breakdown of Mo(PF3)2 already adsorbed on molybdenum (110) into Mo(PF3)* and PF3* by RPBE//rev-vdW-DF2 (remark: this method puts whole depositions too far uphill) => reaction energy (each species adsorbed separately) 0.34 eV
Ru (0001), bare, reaction Hf(NO3)4 → HfN4O12* (with its ring open) at a full inhibitor layer of butanethiol (bound by BuSH → C4H9S* + ½ H2; 5.7 per nm²), 1.57 nm² cell by optB88-vdW//r2SCAN+rVV10 (remark: not checked against measurements; a product has no bond to the surface, and might desorb; the inhibitors move aside, over an unknown barrier) => reaction energy (from the separated reactants to the adsorbed products) -1.20 eV